DFT results

crystal  space group  case  functional  remark  result
4H-Ag  -  +2% isotropic strain within the (0001) plane  MN12-SX  -  density of states within about 0.2 eV of the Fermi level 0.242 states/eV per atom; mean Fermi velocity 15.52 10⁵ m/s
GeHf$_2$  I4/mcm  uniaxially strained by -1% along [110]  r2SCAN  -  volume 19.1 Å³ per atom
Ga$_2$GeIn  P4/mmm  -  HSE06  -  volume 20.7 Å³ per atom
ordered Al$_{0.75}$Ga$_{0.25}$O  C2  -  r2SCAN  doubtful  mean electron mass 0.86 electron masses
Ca$_2$NiRh$_3$  R$\bar{3}$m  ε = +2% along [1$\bar{1}$00], all other strain components zero  PBEsol  -  lowest optical phonon at the zone centre (negative if imaginary) 101.3 cm⁻¹
ordered Ge$_{0.5}$SiSn$_{0.5}$C  P3m1  [1$\bar{1}$00], [11$\bar{2}$0] shear strain component = +1.8%  r2SCAN  -  resistivity at 300 K 47.6 μΩ cm
AlAuTe$_2$  I$\bar{4}$2d  -  PET-MAD-S 1.6+D3(BJ) (machine-learned potential)  without LO-TO splitting  top optical phonon 316 cm⁻¹
NaSr2AcTe4  P2/m  -  DSH  -  computed band gap 2.30 eV
Cu$_2$Si  Cmcm  -  LDA  -  energy of formation -0.05 eV per atom
Cd$_3$GaIn$_2$P$_3$Se$_3$  Cm  +0.8% isotropic strain within the (010) plane  DD-r2SCANH  -  computed smallest direct gap 1.525 eV
CaCu$_4$P$_2$  R$\bar{3}$m  in the CaCu$_4$As$_2$ lattice  r2SCAN+SOC  -  density of states within about 0.2 eV of the Fermi level 0.155 states/eV per atom
AgK$_2$Sb  Cmcm  uniaxially strained by -1.5% along [100]  PBEsol  without LO-TO splitting  top optical phonon 197 cm⁻¹